Simulation summary

GGA-PBEsol run on ZnSn4Te5 in I4/mmm, #139 finished: mean atomic volume = 29.5 Å³ per atom
GGA-PBEsol run on Ti2ZrHfO8 in Pmm2, #25 finished: mean atomic volume = 10.3 Å³ per atom